{"formula": "PbSb2Te4", "sg": "R-3m", "case": "temperature: 900, doping: 20", "xc": "r2SCAN", "complexity factor with 10²⁰ electrons per cm³ at 900 K": 4.4, "ratio of the best axis's peak power factor with electrons at 900 K to the worst axis's at that doping": 1.2, "complexity factor with 10²⁰ holes per cm³ at 900 K": 6.3, "ratio of the best axis's peak power factor with holes at 900 K to the worst axis's at that doping": 1.7, "two-signed Seebeck coefficient at 900 K [μV/K]": 0.0}